Calculations on Zr2CoGe2 (space group C2/m) (at 10 GPa) with r2SCAN meta-GGA yield an a-axis length of 9.714 angstrom, a lattice parameter b of 3.889 angstrom, a unit-cell edge length c of 9.437 angstrom, a mass density of 8.115 g cm⁻³, an average nearest-neighbor distance of 2.461 angstrom and a minimum first-shell coordination distance d_min of Co of 2.264 angstrom.
With HSE12s, we obtain for hexagonal ZrO a mean density of states in a window of roughly ±0.2 eV centred on EF of 0.020 states/eV per atom.
Calculations on TaPtCoZn (space group F-43m) with PET-OMat-S (machine-learned potential) (remark: not the ground state) yield a cell volume per atom of 14.7 A^3/atom.
Calculations on LaFe2Zn2C (space group P4/mmm) (on the lattice of LaRu2Zn2C) with r2SCAN+rVV10 yield a mean density of states in a window of roughly ±0.2 eV centred on EF of 0.660 states/eV per atom, a spin polarization ratio near the Fermi energy of -24.10 % and a largest local magnetic moment (spin contribution) of 2.633 μ_B.
Calculations on MoCu4 (space group I4/m) with DFT-LDA (remark: doubtful: it includes the strain energy of another functional's geometry) yield a formation enthalpy of 0.33 eV/atom.
Calculations on Tm2O2S (space group P-3m1) with DFT (PBEsol) yield a magnetic moment of 0.80 Bohr magnetons per atom.
Calculations on Hf2Ti2IrCu (space group P4/mmm) (-3.6% biaxial strain in the (001) plane) with PET-OMat-S (machine-learned potential) yield a cell volume per atom of 16.6 A^3/atom.
With HSE06 hybrid DFT, we obtain for IrCoNi2Si8 (space group R-3m) (pressurized to 6 GPa) a cell volume per atom of 12.9 A^3/atom.
Calculations on Cs2InBiBr6 (space group Fm-3m) (+2% (001) biaxial strain, out-of-plane dimension fixed) with HSE06 hybrid DFT yield a conduction-band effective mass of 0.23 m_e.
With PET-OMat-S (machine-learned potential), we obtain for CuNi2AuIn2 (space group Cmmm) a lowest Γ-point phonon frequency excluding acoustic modes (imaginary reported as negative) of 31.09 1/cm.
In experiments on Kr (fcc, Fm-3m) at ambient pressure, a = 5.706 Å. In experiments on Kr (solid, Fm-3m) at ambient pressure, the density is 2.8 g/cm³. Calculations on Kr (space group Fm-3m) (at 6 GPa) with HSE06+D3 yield an a-axis length of 4.979 angstrom, a mass density of 4.510 g cm⁻³, an average nearest-neighbor distance of 3.521 angstrom, a minimum first-shell coordination distance d_min of Kr of 3.521 angstrom, a d_max from Kr to its first coordination shell of 3.521 angstrom and a ΔV/V0 of -43.47 %.
Calculations on Na4CdAs2 (space group R-3m) (-1.2% biaxial strain parallel to (0001)) with optB88-vdW yield a calculated lowest direct band-gap energy E_dir of 0.596 eV.